Simulation summary

When Mg incorporated on the Ti sublattice in anatase TiO2 (I41/amd, no. 141) (μ_tot(q = -1) = 1 μB, μ_tot(q = -2) = 0 μB) is calculated with HISS (remark: one charge is never the lowest (negative U); this method missed its lab check), the transition level above valence band (-1/-2) is 1.57 eV and the transition level below conduction band (-1/-2) is 2.89 eV. We ran r2SCAN+rVV10 on a single Mn adatom on Au(111) under 3% of biaxial tension and found that its distance to the nearest Au atom (at its lowest site) is 2.55 Å, its height above the clean surface's outermost atom (at its lowest site) is 1.62 Å, its Bader charge (at its lowest site) is 0.88 e, its magnitude of its Hirshfeld spin moment (at its lowest site) is 4.72 μB and its energy in the hcp hollow less that in the fcc hollow is -0.007 eV. We ran B3LYP-D4/C-PCM on aqueous H2O2 oxidation of Si–H in Si(SiH3)2F-H with F⁻ present, a cluster model of Si (extra explicit H2O: 3, etchant: 1 M and preassociated, oxidation: multistep) (remark: this method missed its lab check) and found that its Gibbs energy rise at 25 °C (between the two points that set ωB97M-V's barrier) is 61.6 kJ/mol. We ran harmonic transition-state theory on RPBE//rev-vdW-DF2 on the reaction Ru(acac)2(CO)2* → Ru(acac)2(CO)* + CO* on Al-terminated RuAl(100) precovered with 1.9 acac per nm² (1.61 nm² cell, acac: acetylacetonate) (remark: any barrier to entering the layer is left out; may be too fast, as any rise to the separated fragments isn't counted) and found that its log10 of the reaction probability per collision from the gas (300 °C, if the layer doesn't block it) is -18.3. We ran r2SCAN meta-GGA on interstitial H (charge -1; with two electrons trapped on metals) in amorphous multicomponent oxide with In, Ga and Zn cations in a mole ratio of 2:2:1 (remark: not checked against measurements; a learned potential made the glass; without the cell's charged background, about 0.2 eV higher per unit of positive charge; with the core hole its sign may differ; some sites may ionize in a larger cell; some sites aren't minima in HSE06; some sites include a lasting rearrangement of the glass; most sites are probably less stable than at charge +1) and found that its initial-state O 1s binding-energy shift (averaged over the O other than a hydroxyl's within 4 Å of the defect, relative to the same atoms without it, mean over 33 sites) is -0.06 eV, its initial-state O 1s binding-energy shift (averaged over the O other than a hydroxyl's within 4 Å of the defect, relative to the same atoms without it, lowest of 33 sites) is -0.30 eV and its initial-state O 1s binding-energy shift (averaged over the O other than a hydroxyl's within 4 Å of the defect, relative to the same atoms without it, highest of 33 sites) is 0.17 eV. When Ca incorporated on the Al sublattice complexed with a H interstitial defect in 2H-AlN (μ_tot(q = +1) = 1 μB, μ_tot(q = 0) = 0 μB) is calculated with HISS (remark: such values missed their lab check), the emission width at 0 K (electron capture at charge +1) is 0.59 eV. We ran ωB97X-D3(BJ) on the reaction of Mo(OH)3Cl2 with H2O to form Mo(OH)4Cl and HCl in the gas phase and found that its Mo-O distance (new bond in the first product) is 1.85 Å, its Mo-O Mayer bond order (new bond in the first product) is 1.06, its Hirshfeld charge on the Mo in the first product is 0.92 e, its H-Cl distance (new bond in the second product) is 1.28 Å and its H-Cl Mayer bond order (new bond in the second product) is 0.99. When a C atom (bonded to H, 2 C and Pt) of intact adsorbed Pt(MeCp)Me3 on clean Rh(111) surface (surface concentration Γ = 1.01 nm⁻²) is calculated with r2SCAN ΔSCF on r2SCAN+rVV10 geometries (remark: not checked against measurements; partly dissociated, with a bond stretched by over 18%), the core-level C 1s binding-energy shift (relative to C bonded to H, 2 C and Pt in gaseous Pt(MeCp)Me3, 1.43, 1.43 and 2.33 Å from its heavy neighbours, after adding the adsorbate-free surface's work function) is -1.43 eV, the initial-state part of the C 1s shift (relative to C bonded to H, 2 C and Pt in gaseous Pt(MeCp)Me3, 1.43, 1.43 and 2.33 Å from its heavy neighbours, after adding the adsorbate-free surface's work function) is 0.98 eV and the final-state (screening) part of the C 1s shift (relative to C bonded to H, 2 C and Pt in gaseous Pt(MeCp)Me3, 1.43, 1.43 and 2.33 Å from its heavy neighbours, after adding the adsorbate-free surface's work function) is -2.41 eV. When a Zn atom (bonded to 4 O at 1.95 to 2.00 Å) in amorphous In-Zn oxide (In:Zn = 1:5) (defect-free, quenched sample 5) is calculated with r2SCAN with semicore states (remark: such values missed their lab check; a learned potential made the glass), the quadrupole coupling C_Q of ⁶⁷Zn is 15.7 MHz. We ran PBEsol on HSE06 geometries on interstitial O (charge -2; 2.2 Å into the amorphous InGaZn4O7 from the interface; nearest its centre are O at 0.0 Å, In at 2.1 Å and In at 2.1 Å) in a stack of amorphous Al2O3 on amorphous InGaZn4O7 (remark: atoms' shifts narrowly missed their lab check; one small model of the interface; includes a wider rearrangement of the stack) and found that its initial-state In 3d binding-energy shift caused by the defect (one atom 2.1 Å from the defect's centre, the 3rd highest in value of 3 sorts there) is -0.78 eV, its initial-state In 3d binding-energy shift caused by the defect (one atom 2.1 Å from the defect's centre, the 2nd highest in value of 3 sorts there) is -0.65 eV, its initial-state In 3d binding-energy shift caused by the defect (one atom 2.1 Å from the defect's centre, the highest in value of 3 sorts there) is -0.48 eV, its initial-state O 1s binding-energy shift caused by the defect (one atom 2.7 Å from the defect's centre, the lower in value of 2 sorts there) is -1.24 eV, its initial-state O 1s binding-energy shift caused by the defect (one atom 2.7 Å from the defect's centre, the higher in value of 2 sorts there) is -0.65 eV and its initial-state O 1s binding-energy shift caused by the defect (one atom 2.8 Å from the defect's centre) is -0.53 eV. When an added Ti atom in a-In2O3 (charge state q = +4, lowest-energy site per supercell, averaged over supercells) is calculated with r2SCAN meta-GGA (remark: a learned potential made the glass), the Bader charge of Ti is 2.29 e and the net spin moment is 0.0 μB. We ran GGA-PBEsol on the band of the wag of CH2 bonded to C and three Mo (one mode per cell) at the reacting site before the step Et* → CH2=CH2* + H* (earlier: Et is adsorbed alone) on bare Mo(110) (1.1 nm² cell) (remark: not checked against measurements) and found that its infrared intensity (per cell, field normal to the surface) is 1.0 km/mol. We ran r2SCAN+rVV10 on the band of the rock of CH3 bonded to Si (the highest in wavenumber of 3 such; 3 modes per cell) at the reacting site after the step O-H* + SiMe3(NMe2) → O-SiMe3* + HNMe2 on α-quartz SiO2(0001) with 9.7 geminal silanols per nm² (1.4 nm² cell) (remark: not checked against measurements; the product may have lower forms) and found that its infrared intensity (per cell, field normal to the surface) is 93 km/mol. We ran PBEsol ΔSCF on r2SCAN+rVV10 geometries on a surface Si atom (bonded to 3 N, and to F of the adsorbate; 0.4 Å below the adsorbate-free surface's top heavy atom) beside intact adsorbed hexafluorobutadiene on bare (0001)-oriented β-Si3N4 surface (surface concentration Γ = 0.67 nm⁻²) (remark: its lab check passed, but had no case like this; the surface is metastable, as it has a lower form; at best metastable, as a reacted form is lower) and found that its core-level Si 2p3/2 binding energy (from the vacuum level of the adsorbate-free surface, calibrated to one measured line) is 108.69 eV and its core-level Si 2p3/2 binding-energy shift (relative to the substrate's own line) is 1.96 eV. When hexafluoroacetylacetone (enol) adsorbed on bare monoclinic HfO2(001) (coverage 0.95 per nm², reacted: split into C5HO2F6 (on Hf and O) and H (on O), 1 O-H bond opened) is calculated with RPBE-D3//r2SCAN+rVV10 (remark: not checked against measurements; the surface is metastable, as it has a lower form; other products may be lower), the reactive adsorption energy from the gas (negative if exothermic) is -2.75 eV. When MgZnO2 (Pmc21) with H on 3.12% of the O sites (1.3×10²¹ cm⁻³) (ordered alloy, periodic array of neutral dopants, site beside 2 Mg and 2 Zn, at the undoped r2SCAN lattice, site symmetry m, no spin-orbit coupling) is calculated with TASK on r2SCAN geometries (remark: the same calculation in HSE06 missed its lab check; another form is close in energy, and other methods may prefer it), the calculated change in the band gap (undoped host with as many electrons in jellium) is -0.095 eV, the rise of the absorption edge (undoped host with as many electrons in jellium) is 0.948 eV, the optical effective mass (undoped host with as many electrons in jellium) is 0.512 m_e and the unscreened plasma energy (undoped host with as many electrons in jellium) is 1.89 eV. We ran ωB97X-D3(BJ) on gaseous SeH(OSiMe3) (name: hydrido(trimethylsiloxo)selenium) and found that its zero-point energy is 3.369 eV. We ran r2SCAN meta-GGA on O incorporated on the P sublattice complexed with O incorporated on the P sublattice in zincblende GaP (charge +2, C2v symmetry, local vibrational mode: the 5th highest of 6 found about its light atoms, shared by the defect's O and O, in a phonon gap) and found that its share of the mode's kinetic energy (on one of the defect's two O) is 0.35, its share of the mode's kinetic energy (on the other of the defect's two O) is 0.35, its share of the mode's kinetic energy (on a Ga 2.03 Å from the defect's O, the highest in share of 4 such) is 0.03, its share of the mode's kinetic energy (on a Ga 2.03 Å from the defect's O, the 2nd highest in share of 4 such) is 0.03, its share of the mode's kinetic energy (on a Ga 2.03 Å from the defect's O, the 3rd highest in share of 4 such) is 0.03 and its share of the mode's kinetic energy (on a Ga 2.03 Å from the defect's O, the 4th highest in share of 4 such) is 0.03. We ran PBEsol on rescaled r2SCAN geometries on a free-standing 2 nm thick (0001) film of Cu2Al3 (P-3m1) (20 atomic layers, both faces Al-terminated and cut 0.95 Å above the next Cu layer, 300 K, current along [11-20]) (remark: not checked against measurements; run without spin, though it may be magnetic) and found that its ballistic conductance per width is 15.8 G₀/nm, its ballistic conductance per cross-sectional area is 0.614 ×10¹⁵ S/m², its ratio to the bulk's ballistic conductance per area is 1.06 and its ratio to the bulk's conductivity (at the same constant relaxation time) is 0.888. When C_O+H near the a-SiO2/a-InGaZnO4 interface (model 2) (d_int = 3.7 Å (in a-InGaZnO4, from interface #1)) is calculated with HISS (remark: one site in one model; one charge is only metastable; the glass itself may hold the carrier; the passivant doesn't stay bonded at the defect; includes a wider rearrangement of the stack; an unsure charge correction; its depth differs with its charge; the same calculation in HSE06 missed its lab check), the transition level above valence band of amorphous InGaZnO4 (+7/+5) is 3.56 eV. We ran ωB97M-V/SMD//B3LYP-D4 on the aqueous cleavage of the Si-O bond of Si(OH)2F-OSi(OH)3 (a cluster model of SiO2) by acid hydrolysis with H3O⁺ (no further explicit waters, etchant at 1 mol/L, associative path) (remark: this method missed its lab check; with so few waters the barrier may be far off) and found that its Gibbs energy barrier at 25 °C (largest rise from the reactants or any minimum reached first) is 92.1 kJ/mol, its log10 of the Eyring rate per bond in s⁻¹ (25 °C, 1 mol/L of etchant) is -3.3 and its log10 of the second-order Eyring rate constant per bond in L mol⁻¹ s⁻¹ (25 °C, dilute limit) is -2.2. When the cleavage of the Si–O bond by H3PO4 in water for the Si(OH)3-OSi(OH)3 cluster model of SiO2 (1 extra explicit H2O, 1 M etchant, associative mechanism) is calculated with ωB97M-V/SMD//B3LYP-D4 (remark: this method missed its lab check), the electronic energy of the reactant complex relative to the separated reactants is -77.4 kJ/mol, the electronic energy of the first transition state relative to the separated reactants (Si-O forms and H transfer) is -7.6 kJ/mol, the electronic energy of the first intermediate relative to the separated reactants (adduct) is -44.5 kJ/mol, the electronic energy of the second transition state relative to the separated reactants (2 H transfers) is 4.5 kJ/mol, the electronic energy of the second intermediate relative to the separated reactants (adduct) is -10.2 kJ/mol and the electronic energy of the third transition state relative to the separated reactants (Si-O breaks) is -2.6 kJ/mol. When a-ZrO2/a-Al2O3 interface with a nearby oxygen vacancy (d_int = 0.1 Å (in a-Al2O3, from interface #1)) is calculated with r2SCAN meta-GGA (remark: one site in one model; one charge is only metastable; the glass itself may hold the carrier; the same calculation in HSE06 missed its lab check), the transition level above valence band of amorphous ZrO2 (0/-1) is 4.00 eV and the transition level above valence band of amorphous ZrO2 (-1/-2) is 4.51 eV. We ran optB88-vdW//rev-vdW-DF2 on the reaction Ti(N(CH3)2)2Cl2* → Ti(CH3NCH2)(N(CH3)2)Cl2* + H* on Al-terminated γ-TiAl(110) precovered with 5.8 C2H5 per nm² (simulation cell of 1.37 nm² in the surface plane) (remark: the same calculation in rev-vdW-DF2 missed its lab check on clean surfaces' barriers; the surface itself rearranges; may include a further rebuilding of the surface) and found that its activation barrier from the adsorbed reactant is 2.02 eV and its energy of the transition state relative to the gas-phase reactant is 1.21 eV. We ran HSE06 hybrid DFT on Hf on La's site next to a vacancy of La in hexagonal La2O3 (P-3m1) (in its lowest form at each charge) (remark: the supercell may bias an open shell's anisotropy; not checked against measurements) and found that its change in formation energy at a hydrostatic volume change of -1.5% (charge -3, Fermi level at the valence band top) is 51 meV, its change in formation energy at a hydrostatic volume change of +1.5% (charge -3, Fermi level at the valence band top) is -93 meV, its change in formation energy at -2% biaxial strain in the (001) plane (charge -3, Fermi level at the valence band top) is 13 meV, its change in formation energy at +2% biaxial strain in the (001) plane (charge -3, Fermi level at the valence band top) is -571 meV, its change in formation energy at -1% strain under uniaxial stress along [100] in the most favourable orientation (charge -3, Fermi level at the valence band top) is -104 meV and its change in formation energy at +1% strain under uniaxial stress along [100] in the most favourable orientation (charge -3, Fermi level at the valence band top) is -102 meV. When substitutional Ge on the As site at the As-core 30° Shockley partial in BAs (F-43m, no. 216) (Burgers vector 1/6⟨112⟩, line along ⟨110⟩, glide plane (111), core structure: glide set, with its core atoms paired along the line, one defect per 13.5 Å of line) is calculated with r2SCAN meta-GGA (remark: this method missed its lab check in Si; the clean dislocation would itself be charged; includes the potential of a charged line, which depends on the cell), the binding energy to the dislocation (positive if they attract, charge -1) is 0.75 eV. We ran r2SCAN meta-GGA on an N vacancy with added H near the interface of Si3N4 on the polar faces of GaN (1.2 Å into the amorphous Si3N4 from interface 1, the Ga face, (0001), of GaN against Si3N4) (remark: one site in one model; shallow levels aren't counted; the passivant doesn't stay bonded at the defect) and found that its stable charge with the Fermi level at the VBM of GaN is 2 e and its stable charge with the Fermi level at the CBM of GaN is 0.00 e. When a vanadium interstitial defect in zincblende Si0.5Ge0.5 (an ordered alloy, charge +1, spin 2, about Td symmetry, nucleus: Si with 4 Ge at 2.40 Å, 6.06 Å from the atom with the most spin, mean of 12 alike) is calculated with PBEsol on HSE06 geometries (remark: the ground state is unsure; not a gapped ground state in this method; the isotropic part lacks core polarization), the isotropic ²⁹Si hyperfine coupling a is -2.60 MHz and the axial ²⁹Si hyperfine coupling b (A∥ = a + 2b) is -0.19 MHz. We ran HSE06 hybrid DFT on La on Hf's site next to a vacancy of O in HfSiO4 (I41/amd) (charge 0, spin 1/2, about Cs symmetry) (remark: this charge is never the stable one) and found that its net spin on all the Hf atoms is 0.05 electrons, its net spin on all the La atoms is 0.08 electrons, its net spin on all the O atoms is 0.31 electrons and its net spin on all the Si atoms is 0.56 electrons. When a Ga atom (bonded to 4 O and 1 H; to 4 O without the defect; 1.79 Å from the defect) at interstitial H (charge -1; as H on metal; nearest metals Zn at 1.6 Å, Ga at 1.8 Å, Ga at 2.9 Å, Zn at 3.1 Å and Zn at 3.2 Å) in amorphous Ga-Zn oxide (Ga:Zn = 2:1) is calculated with r2SCAN meta-GGA (remark: such values missed their lab check; a learned potential made the glass; usually not the lowest form at this charge; the sign means little, as η is near 1), the quadrupole coupling C_Q of ⁷¹Ga is 11.0 MHz and the field-gradient asymmetry η is 0.91. When La on Hf's site next to Mg on Hf's site in HfZrO4 (Pc) (polar orthorhombic phase, Hf and Zr in alternate (001) planes, charge -1) is calculated with r2SCAN meta-GGA, the Bader charge of O (one atom 2.9 Å from the defect's centre) is -0.78 e, the Bader charge of Zr (one atom 3.1 Å from the defect's centre) is 2.64 e, the Bader charge of O (one atom 3.2 Å from the defect's centre) is -1.34 e, the Bader charge of O (one atom 3.3 Å from the defect's centre) is -1.36 e, the Bader charge of Zr (one atom 3.4 Å from the defect's centre) is 2.64 e and the Bader charge of O (one atom 3.7 Å from the defect's centre) is -1.34 e. When a neutral O atom on As's site in bare GaAs(001)-β2(2×4) (2.55 nm² slab cell) is calculated with rev-vdW-DF2//r2SCAN+rVV10 (remark: r2SCAN+rVV10 missed its lab check; includes a rearrangement of the surface; the dopant has lost some of that site's bonds), the segregation energy from the seventh atomic layer to the top atomic layer (negative if favourable) is -0.33 eV, the segregation energy from the seventh atomic layer to the third atomic layer (a fourfold site) (negative if favourable) is -0.48 eV, the segregation energy from the seventh atomic layer to the third atomic layer (a threefold site next to one anion) (negative if favourable) is -0.82 eV and the segregation energy from the seventh atomic layer to the fifth atomic layer (negative if favourable) is -0.29 eV.